r²SCAN+rVV10 gives NaSc2PS2 (space group P-3m1) a m<sub>h</sub>* along the heaviest direction of 7.66 m₀, a splitting between the top two valence bands at the VBM of 0.00 eV, a minimum splitting between the top two valence bands near the VBM of 0.00 eV and an abs(E<sub>v</sub>↑ − E<sub>v</sub>↓) of 0.00 eV.
r²SCAN+rVV10 predicts that ScIn5Se3S6 (space group P63cm) has a m<sub>h</sub>* along the heaviest direction of 4.77 m₀, a splitting between the top two valence bands at the VBM of 0.19 eV, a minimum splitting between the top two valence bands near the VBM of 0.10 eV and an abs(E<sub>v</sub>↑ − E<sub>v</sub>↓) of 0.00 eV.
r2SCAN meta-GGA predicts that the scandium tin sulfide ScSnS<sub>3</sub> (space group C2/m, no. 12) has a m<sub>h</sub>* along the heaviest direction of 1.04 m₀, a splitting between the top two valence bands at the VBM of 1.20 eV, a minimum splitting between the top two valence bands near the VBM of 0.89 eV and an abs(E<sub>v</sub>↑ − E<sub>v</sub>↓) of 0.00 eV.
r²SCAN+rVV10 predicts that CdGe<sub>2</sub>I<sub>6</sub> (space group R-3, no. 148) has a m<sub>h</sub>* along the heaviest direction of 2.73 m₀, a splitting between the top two valence bands at the VBM of 0.32 eV, a minimum splitting between the top two valence bands near the VBM of 0.14 eV and an abs(E<sub>v</sub>↑ − E<sub>v</sub>↓) of 0.00 eV.
r²SCAN+rVV10 gives the palladium hafnium sulfide Pd<sub>2</sub>HfS<sub>6</sub> (space group P-3m1, no. 164) a m<sub>h</sub>* along the heaviest direction of 1.30 m₀, a splitting between the top two valence bands at the VBM of 0.78 eV, a minimum splitting between the top two valence bands near the VBM of 0.54 eV and an abs(E<sub>v</sub>↑ − E<sub>v</sub>↓) of 0.00 eV.
r²SCAN+rVV10 predicts that the thallium yttrium telluride TlYTe<sub>4</sub> (space group P4/nbm, no. 125) (remark: or more) has a m<sub>h</sub>* along the heaviest direction of 50 m₀.